Simulation summary

compound  system  functional  remark  vertical level above valence band of Ge (charge 0 to -1) [eV]  vertical level above valence band of Ge (charge -1 to 0) [eV]  mass-weighted displacement ΔQ between the charge states (0/-1) [amu^½ Å]
Si vacancy near the Ge/Si(001) interface with the Ge pseudomorphic  2.1 Å into the Si from interface 1, Si coordination 4  HSE06  one site in one model; one charge is only metastable; the defect moves or rebonds away from this site; a nearby site is lower; a lower state of another sort isn't counted; this method missed its lab check; includes rebonding  0.02  -0.26  13.0